Simulation summary

According to rev-vdW-DF2, CH3C adsorbed on Ir(100) has a shortest C–Ir bond length between adsorbate and surface of 2.17 Å, a carbon–carbon bond length in the adsorbate of 1.51 Å and an intra-adsorbate C–H bond length of 1.10 Å.